Computed values

RPBE//r2SCAN+rVV10 predicts that the etch step (*N)2(*NH)Si(NH2) + HF(g) + MeOH(g) → (*N)2(*NH)SiF + CH3OH(g) + NH3(g) (HF replacing NH2, with MeOH as the proton's relay) on β-Si₃N₄(0001) with surface densities of 6.0 NH₂/nm² and 6.0 NH/nm² (1.50 nm² supercell) (remark: r2SCAN+rVV10 missed its lab check on barriers; other bonds change too) has an activation energy E_a, referenced to the adsorbed state of 1.37 eV.
rev-vdW-DF2 on r2SCAN+rVV10 geometries predicts that the reaction Ta-O + H2S → Ta-SH + H-O of one molecule with one Ta-O bond in amorphous phase of Ta₂O₅ (single typical site: bond length 1.9 Å, Ta under attack with 6 O neighbors, departing O with 2 Ta neighbors and a bond angle of 141°) (remark: the same calculation in r2SCAN+rVV10 missed its lab check on reaction energies; a learned potential made the glass; other bonds change too; the search is unsure in glasses with a metal; the attacked bond doesn't fully break) has an energy of reaction from the separated gas molecule and glass, negative when energetically favored of 1.70 eV.
HSE06 ΔSCF on r2SCAN geometries gives an In atom (with a share of the trapped electrons; neighbours O at 2.14, 2.19, 2.20 and 2.29 Å; nearest metal Ga at 2.58 Å; 1.57 Å from the defect) at an O vacancy (charge 0; the missing O was bonded to 1 In, 2 Ga and 1 Zn; nearest metals In at 1.6 Å, Ga at 1.6 Å, Ga at 2.7 Å, Zn at 3.1 Å and Ga at 3.2 Å) in In-Ga-Zn oxide (amorphous, 3:2:1 metal atomic ratio) (remark: not checked against measurements; a learned potential made the glass; the structure isn't a minimum in HSE06) an In 3d core-level shift (CLS) from the mean In binding energy in the pristine film of -0.44 eV.
HSE06 on r2SCAN geometries gives an O atom (bonded to 1 In and 3 Ga; 3.23 Å from the defect) at interstitial H (charge +1; as a hydroxyl; nearest metals In at 2.6 Å, Ga at 2.6 Å, Ga at 2.7 Å, In at 2.9 Å and In at 2.9 Å) in indium gallium oxide (amorphous, 3 In per 1 Ga) (remark: such values missed their lab check; a learned potential made the glass; the sign means little, as η is near 1) a ¹⁷O quadrupole coupling constant (C_Q) of 2.19 MHz.
r2SCAN with semicore states gives an In atom (bonded to 5 O at 2.10 to 2.24 Å) in amorphous In-Zn oxide (In:Zn = 1:2) (defect-free, quenched sample 6) (remark: such values missed their lab check, which had only other elements; a learned potential made the glass) a ¹¹⁵In C_Q of 187 MHz.
ωB97M-V/SMD//B3LYP-D4 gives aqueous-phase Ge–O bond scission by HF + H₃O⁺ in the SiGe model cluster GeH(SiH₃)₂-OH (explicit solvation by 3 extra waters, 1 molar etchant in preassociated form, associative channel) (remark: this method missed its lab check; no saddle was found, so a constrained structure stands in for it) a relative electronic energy of TS2 (Ge-O scission, separated reactants as zero) of -45.5 kJ mol⁻¹.
binary-encounter-Bethe (BEB) theory on G0W0 levels//ωB97X-D3(BJ) gives gaseous MoBr2(CO)2 (name: dibromodicarbonylmolybdenum) (remark: not checked against measurements) a total electron impact ionisation cross-section at 10 eV of 0.301 Å², a total electron impact ionisation cross-section at 12 eV of 1.35 Å², a total electron impact ionisation cross-section at 15 eV of 4.12 Å², a total electron impact ionisation cross-section at 20 eV of 8.46 Å², a total electron impact ionisation cross-section at 30 eV of 14.4 Å² and a total electron impact ionisation cross-section at 50 eV of 18.8 Å².
DFT-r2SCAN predicts that an extra Mg atom in amorphous SiOₓ with x = 1.75 (charge 0, mean over cells' lowest sites) (remark: the glass is a bond-switching model) has a M_tot of 0.0 μB.
HSE06 (relaxed in HSE06) + transition-state theory with r2SCAN prefactors predicts that O_i defect in amorphous In-Ga-Zn oxide, cation ratio In:Ga:Zn = 1:2:1 (mean across sites) (remark: a learned potential made the glass; not checked against measurements; it may sooner change its charge at most sites; a lower hop is often missed) has a lg of the lowest-barrier O-O bond exchange rate to another O pair in s⁻¹, charge 0, at 100 °C of -7.6, a lg of the lowest-barrier O-O bond exchange rate to another O pair in s⁻¹, charge 0, at 250 °C of -1.7 and a lg of the lowest-barrier O-O bond exchange rate to another O pair in s⁻¹, charge 0, at 400 °C of 1.6.
r2SCAN-D4//ωB97X-D3(BJ) gives the gas-phase ion-pair formation e⁻ + MnCp(CO)2(CNMe) → MnCp(CO)(CNMe)⁻ + CO⁺ + e⁻ (CNMe: methyl isocyanide) (remark: not checked against measurements; the double hybrid and the other functionals disagree) a thermochemical onset at 0 K of 14.88 eV.
DFT-r2SCAN predicts that interstitial helium in TiAlN₂ in I4₁/amd (other low-energy He position, 1 Al + 2 N coordination, distance to nearest ideal Al site 0.95 Å) has a He Bader charge of -0.11 e and a QTAIM atomic basin volume of He of 3.4 Å3.
DD-PBE0 on HSE06 geometries gives the arsenic–iron complex (As_N–Fe_Ga) in alpha-gallium mononitride (q = 0, S = 5/2, approximately C_3v symmetry) a total arsenic spin population of 0.18 electrons, a total iron spin population of 3.93 electrons, a total gallium spin population of 0.18 electrons and a total nitrogen spin population of 0.71 electrons.
ωB97M-V/SMD//B3LYP-D4 with no outer waters and a literature proton hydration energy gives aqueous [WO₂Cl(OH)₂(H₂O)]⁻ + e⁻ = [WOCl(OH)₄]²⁻ (remark: this method missed its lab check; the method's mean absolute error on like measurements is 0.49 V) an E° vs SHE of -1.09 V.
r2SCAN+rVV10 predicts that hydrogen incorporated on the selenium sublattice in paraguanajuatite (bismuth triselenide) (Wyckoff 6c, CN = 3 (Bi), d_avg = 2.85 Å) has a QTAIM charge of the H atom with the defect in the +1 charge state of -0.37 e.
rev-vdW-DF2 predicts that the reaction Cu(hfac)(cod)* → Cu(cod)* + hfac* on Al/Cu-terminated θ-CuAl2(101) (cod: 1,5-cyclooctadiene, hfac: hexafluoroacetylacetonate) (remark: this method puts whole depositions too far uphill; the surface itself rearranges) has a Δ_rE for separately adsorbed species of -0.51 eV.
LAK gives Si_Al in the Mo(110)/a-Al₂O₃/Mo(110) stack with 6.2 excess O per nm² (amorphous Al₂O₃ region, 9.3 Å away from the last atomic plane of the electrode at interface 2, bonded to 4×O, 8.9×10¹³ cm⁻²) (remark: one site in one model) an equilibrium defect charge state at the electrode's Fermi level of 1 e, an electrons donated by the defect to the electrode (Bader) of 0.47 and a charge state of the Si atom by Bader charge partitioning of 3.35 e.
DFT-HSE06 gives an Al atom (bonded to 3 N at 1.87 to 1.88 Å and 1 Se at 2.38 Å; bonded to the added Se; 1.0 Å into the Al0.25Ga0.75N from the interface at the metal face (0001) of Al0.25Ga0.75N) at an N dangling bond (backed by two Si and one Al) with Se in place of the N (charge +1; spin moment 1 μB; 1.4 Å into the amorphous Si3N4 from the interface at the metal face (0001) of Al0.25Ga0.75N) in a stack of polar-oriented Al₀.₂₅Ga₀.₇₅N with Si₃N₄ overlayers (remark: one small model of the interface; its carriers may lie in a trap of the stack's own) a net charge on Al from ground-state IAO population analysis of 0.96 e.
DFT-HSE06 gives V_O near the a-Y₂O₃/a-SiO₂ interface (d = 2.7 Å from interface 1 into a-Y₂O₃, local coordination 4 × Y) (remark: one site in one model) a total spin magnetization in charge state +1 of 1 μB, a R_min(Y-Y) across the vacancy (charge +1) of 3.79 angstrom and a Hirshfeld spin population of the most spin-polarized atom, Y, charge state +1 of 0.23 μB.
r2SCAN+rVV10//rev-vdW-DF2 gives Si₃H₈ adsorbate on Ni/Si-terminated NiSi(111) with a preadsorbed Me-amd density of 1.9 nm⁻² (1.54 nm² cell, Me-amd: N,N'-dimethylacetamidinate) (remark: the same calculation in rev-vdW-DF2 missed its lab check on clean surfaces; the layer rearranges into a higher form than its reference, and a lower one may exist; an adsorbed state may be short-lived; it may split as it lands; the search may have missed a lower arrangement of the layer; the clean surface's cell may differ in width) an E_ads − E_ads(clean surface), positive if weaker of 0.29 eV.
DFT-r2SCAN gives osmium incorporated on the silicon sublattice in TiSi (titanium monosilicide) in Pnma (remark: not checked against measurements) a solution energy of Os relative to bulk Os and bulk Si of 1.71 eV.
r2SCAN molecular dynamics predicts that one impact of a neutral 35 eV Ar atom on a-SiO₂ surface model carrying 1.4 free OH per square nanometre (normal incidence, impact line 0.34 Å from an O atom 0.6 Å below the top and 1.46 Å from a Si atom 1.2 Å below the top, slab at 0 K, at peak force on the projectile) (remark: the total energy wasn't well conserved; one trajectory, not a mean; a learned potential made the glass) has a projectile KE of 18.45 eV.
ωB97M-V//ωB97X-D3(BJ) predicts that the gas-phase dissociation NiH(dmamp)⁻ → NiH + dmamp⁻ (dmamp: 1-dimethylamino-2-methyl-2-propoxo) (remark: not checked against measurements) has a reaction energy for dissociation at 0 K of 2.55 eV.
transition-state theory on rev-vdW-DF2//r2SCAN+rVV10 predicts that the reaction Si2H6(g) → SiH3* + SiH3* (dissociative adsorption) at the two atoms of one dimer (bare Ge and bare Ge) on H-terminated Ge₀.₈₇₅Sn₀.₁₂₅(001)-(2×1) apart from the reaction site, pseudomorphically strained to Ge (−1.9%) (2.56 nm² supercell) (remark: r2SCAN+rVV10 missed its lab check on barriers; one random arrangement of the alloy) has a base-10 logarithm of the per-site rate (s⁻¹, per free site) of barrier crossing from the gas at 1 Torr and 300 °C of 0.3, a base-10 logarithm of the per-site rate (s⁻¹, per free site) of barrier crossing from the gas at 1 Torr and 400 °C of 0.5, a base-10 logarithm of the per-site rate (s⁻¹, per free site) of barrier crossing from the gas at 1 Torr and 500 °C of 0.6, a log10 k (s⁻¹) for barrier crossing from the adsorbed state, 300 °C of 7.6, a log10 k (s⁻¹) for barrier crossing from the adsorbed state, 400 °C of 8.2 and a log10 k (s⁻¹) for barrier crossing from the adsorbed state, 500 °C of 8.7.
DFT-r2SCAN predicts that substitutional Mn on Si sites at the (101) twin boundary of C54-TiSi₂ (area per solute 0.80 nm², axis convention a < b < c) (remark: not checked against measurements) has an energy of the solute at its most stable segregation site minus that on a substitutional site in bulk TiSi₂ of -0.79 eV.